Computed values

[r²SCAN] substitutional Ag on the Zr site in amorphous ZrB2, averaged over sites (remark: not checked against measurements; a learned potential made the glass; some hops differ from the host atom's; some hops end in hardly any well; sites were chosen for an easy hop of the host's atom): ΔQ relative to Zr self-diffusion (ΔEm − Eb, vacancy mechanism, Eb > 0 for attraction) = -1.26 eV
[RPBE on r2SCAN geometries] substitutional Ag on the Zr site in amorphous Ru50Zr50, averaged over sites (remark: the same calculation in r2SCAN missed its lab check; a learned potential made the glass; some hops end in hardly any well; only 1 site gave a value; sites were chosen for an easy hop of the host's atom): ΔQ relative to Zr self-diffusion (ΔEm − Eb, vacancy mechanism, Eb > 0 for attraction) = -0.02 eV
[PBEsol on r2SCAN geometries] Pd on Zr's site in amorphous Zr41Si11N48, mean over sites (remark: not checked against measurements; a learned potential made the glass; some hops differ from the host atom's; other atoms move most in some hops; some hops don't start from their lowest state; sites were chosen for an easy hop of the host's atom): ΔQ relative to Zr self-diffusion (ΔEm − Eb, vacancy mechanism, Eb > 0 for attraction) = -1.58 eV